Calculated properties

[r²SCAN] Sr2Pd, (001) film, about 10 Å thick: density of states within about 0.2 eV of the Fermi level = 0.693 states/eV per atom
[LDA] hexagonal Cu3Ge2Sc3Si (10-10) surface (P-62m, No. 189), 5.6 Å film: density of states within about 0.2 eV of the Fermi level = 0.478 states/eV per atom
[r²SCAN+D3(BJ)] hexagonal Al3CuGe2Mg3 (10-10) surface (P-62m, No. 189), 11.6 Å film: density of states within about 0.2 eV of the Fermi level = 0.245 states/eV per atom
[PBEsol+SOC] orthorhombic Al2Au2U (Cmme, No. 67) (remark: not the ground state): density of states within about 0.2 eV of the Fermi level = 1.654 states/eV per atom, largest spin moment on one atom = 1.780 μB, largest orbital moment on one atom, in size = 3.134 μB
[GGA-PBEsol] cubic CuMgPdZr (F-43m, No. 216): density of states within about 0.2 eV of the Fermi level = 0.800 states/eV per atom, mean Fermi velocity = 3.894 10⁵ m/s, shear modulus (Hill average) = 40.94 GPa, Young's modulus (Hill average) = 110.5 GPa, elastic constant C11 = 159.7 GPa, elastic constant C12 = 104.0 GPa
[LDA] rhombohedral Ni3S2 (0001) surface, 7.0 Å film: density of states within about 0.2 eV of the Fermi level = 1.099 states/eV per atom
[GGA-PBEsol] CoSn, (10-10) film, about 10 Å thick, with Si for the outermost Sn: density of states within about 0.2 eV of the Fermi level = 0.927 states/eV per atom, spin polarisation near the Fermi level = -32.05 %, largest spin moment on one atom = 0.433 μB
[HSE03] tetragonal Ga6Sn (101) surface (P4/nbm, No. 125), 9.4 Å film: density of states within about 0.2 eV of the Fermi level = 0.389 states/eV per atom
[MVS] Sn3Yb, (111) film, about 11 Å thick, with Pb for the outermost Sn: density of states within about 0.2 eV of the Fermi level = 0.404 states/eV per atom
[LDA] SnGe7C2 (I-4m2) (remark: doubtful): density of states within about 0.2 eV of the Fermi level = 0.141 states/eV per atom
[r²SCAN] cubic BiInNi (110) surface (F-43m, No. 216), 4.5 Å film: density of states within about 0.2 eV of the Fermi level = 0.450 states/eV per atom
[HSE] rhombohedral Al4CuIr2 (10-11) surface (R-3m, No. 166), 10.8 Å film: density of states within about 0.2 eV of the Fermi level = 0.287 states/eV per atom